## C$_{8}$H$_{8}$N$_{2}$S$_{2}$ (C2/c, #15), at 3 GPa
DFT (LDA) results
calculated band gap: 1.02 eV

## MgZrCo$_{2}$ (Fm$\bar{3}$m, #225), +4.5% biaxial strain in the (110) plane, other dimensions held
DFT-r2SCAN results
calculated band gap: 0.00 eV

## ordered Hf$_{0.5}$Ti$_{0.5}$CoB$_{3}$ (C2/m, #12)
PET-OMAD-S (machine-learned potential) results
volume: 8.5 Å³ per atom

## CdZn$_{3}$SnO$_{6}$ (R3m, #160), +6.75% shear strain between [1-100] and [0001]
WC results
energy relative to the unstrained cell: 5.778 meV/atom
shear stress: 2.188 GPa

## Hf$_{3}$Zr$_{3}$PtSb$_{2}$ (P$\bar{6}$2m, #189), +2% biaxial strain in the (0001) plane, other dimensions held
DFT-r2SCAN results
calculated band gap: 0.00 eV

## HfCu$_{2}$Zn (P4/mmm, #123)
DFT-HSE06 results
density of states within about 0.2 eV of the Fermi level: 0.534 states/eV per atom
mean Fermi velocity: 5.498 10⁵ m/s
elastic constant C11: 109.5 GPa
elastic constant C12: 111.7 GPa
elastic constant C13: 108.4 GPa
elastic constant C33: 149.1 GPa

## FeNiF6 (R-3), on the lattice of FePdF6
MVS results
remark: doubtful: the cells may be in different spin or electronic states, so their differences needn't come from the stated change
net magnetic moment: 0.75 μB per atom

## PbSrAsSbO$_{6}$ (F$\bar{4}$3m, #216)
DFT-r2SCAN results
formation energy: -1.68 eV per atom

## Ge$_{6}$SiC (P3m1, #156)
DFT-r2SCAN results
lattice constant a: 3.814 Å
lattice constant c: 12.55 Å
density: 4.999 g/cm³
mean distance to the nearest neighbour: 2.265 Å
shortest distance from C to its first shell of neighbours: 1.986 Å
longest distance from C to its first shell of neighbours: 1.986 Å

## Cu$_{4}$SnO$_{5}$ (I4/m, #87)
MACE-MPA-0 (machine-learned potential) results
remark: without LO-TO splitting
highest zone-center phonon frequency: 683 cm⁻¹

## ZrTaSi (I4/mmm, #139)
DFT (LDA) results
calculated band gap: 0.00 eV

## Pt2Al3 (P-3m1), +2% uniaxial strain along [11-20], other dimensions held
DFT-r2SCAN results
density of states within about 0.2 eV of the Fermi level: 0.169 states/eV per atom
energy relative to the unstrained cell: 5.269 meV/atom
uniaxial stress, positive in tension: 5.199 GPa

## SbB$_{3}$N$_{4}$ (Cm, #8), on the lattice of AlB3N4
GFN1-xTB (tight binding) results
remark: doubtful: it relaxed to a cell whose proportions differ from the given one's by over 8%
bulk modulus: 127 GPa

## GaAl$_{2}$P$_{3}$ (Cc, #9)
EV93 results
calculated smallest direct gap: 2.439 eV

## Ni2Ag2In5Bi (P3m1), +1.5% biaxial strain in the (0001) plane
DFT-PBEsol results
volume: 20.8 Å³ per atom

## Co$_{5}$Al$_{4}$Ge (P4/mmm, #123)
MS-B86bl results
net magnetic moment: 0.17 μB per atom

## Ag$_{9}$Li (Pmmm, #47)
DFT-r2SCAN results
remark: doubtful: the k-mesh, or the interpolation on it, may be too coarse
density of states within about 0.2 eV of the Fermi level: 0.263 states/eV per atom

## DyCuOSe (P4/nmm), -0.75% biaxial strain in the (100) plane
MACE-MPA-0 (machine-learned potential) results
energy relative to the unstrained cell: 0.846 meV/atom
mean in-plane stress, positive in tension: -1.099 GPa

## MoSe$_{2}$ (molybdenum diselenide) (P$\bar{6}$m2, #187), at 1 GPa
GFN1-xTB (tight binding) results
remark: doubtful: it relaxed to a cell whose proportions differ from the given one's by over 8%
volume: 21.3 Å³ per atom

## CH4N2Se (Pmc21)
HSE06+D3 results
calculated band gap: 4.03 eV

## 6H-SiC (P63mc), +1.5% shear strain between [1-100] and [11-20]
DFT-PBEsol results
onset of strong absorption (10 per μm): 4.447 eV
reflectance at 589 nm: 22.96 %
refractive index at 589 nm: 2.840
extinction coefficient at 589 nm: 0.000
refractive index at 193 nm: 3.851
extinction coefficient at 193 nm: 1.979
measured: unstrained SiC (α, 6H, P63mc): refractive index 2.67

## BeCdHgSe$_{3}$ (P3m1, #156), -0.5% biaxial strain in the (0001) plane
DFT-HSE06 results
lattice constant a: 4.089 Å
lattice constant c: 10.30 Å
density: 6.222 g/cm³
mean distance to the nearest neighbour: 2.438 Å
shortest distance from Se to its first shell of neighbours: 2.184 Å
longest distance from Se to its first shell of neighbours: 2.633 Å

## hexagonal Ni$_{2}$In (P6$_{3}$/mmc, #194)
DFT (LDA) results
calculated band gap: 0.00 eV

## CSi3 (P3m1)
DFT-HSE06 results
calculated band gap: 0.00 eV